| compound | symmetry | theory | remark | ΔH_mix relative to CdBeSSe (Pmn21) and CdMgSSe (Pmn21) [meV atom⁻¹] |
|---|---|---|---|---|
| Be1 Cd2 Mg1 S2 Se2 | Pm, No. 6 | r2SCAN+D3(BJ) | doubtful: it includes the strain energy of another functional's geometry | 18.75 |